Computed values

Formula	Symmetry	Case	Theory	Defect formation enthalpy ΔHf [eV]
AuPd8Sr3	C2/m	neutral Sr monovacancy (20-fold site), 36-atom cell, from the pure elements	r²SCAN	4.11